Simulation summary

LDA on r2SCAN+rVV10 geometries predicts that a slab model of the tetragonal HfO₂ (101) surface (P42/nmc, free-standing, 6 cation layers) (hkl with respect to a = 3.6 Å, b = 3.6 Å, c = 5.2 Å, both faces with 2 adsorbed H₂O, 2 Al on Hf sites and 1 O vacancy per 45 Å² supercell, dopants at the film centre) (remark: not checked against measurements) has a reaction energy for Al doping from corundum with monoclinic HfO₂ as the by-product of 0.607 eV per Al.